DFT results

compound & symmetry & method & result \\
\hline
Br2 Cs2 Ge1 I4 & I4/mmm, tetragonal & r2SCAN+rVV10 & mean atomic volume 39 Å³/atom \\
Cl2 I2 Th1 & Imma, orthorhombic & DFT-HSE06 & calculated bandgap energy 3.7 eV \\